Simulation summary

| Crystal | Symmetry | Case | Functional | Shortest C-Ru interatomic distance [angstrom] |
|---|---|---|---|---|
| hexagonal Ru (ruthenium metal) | P6$_3$/mmc | Cu-C pair (Cu on Ru's site and interstitial C), 96-site supercell, 1.96 Å apart, sharing 4 host neighbours, C beside 5 Ru | DFT (r2SCAN) | 1.99 |